DFT results

According to HSE06 hybrid DFT, BaAu2SiSe4 (I222) has a calculated direct gap Eg^dir of 1.55 eV.
At the HSE06 hybrid DFT level, SrGaTaO5 (C2/c) shows a calculated direct gap Eg^dir of 5.31 eV.